DFT results

We ran the study of adsorption in the RPA (on RPBE's orbitals and structures) on tetragonal V3Rh2(001) surface in I4/mmm and found that its energy of CO on one atom less that at its best other site, in the RPA is -0.25 eV and its energy of H on one atom less that at its best other site, in the RPA is 0.08 eV.
When monoclinic LaY3Bi8Ta4O28 in P2/m is calculated with r²SCANh, the calculated band gap with spin-orbit coupling is 2.92 eV, the density is 8.39 g/cm³ and the energy above competing phases is 68 meV/atom.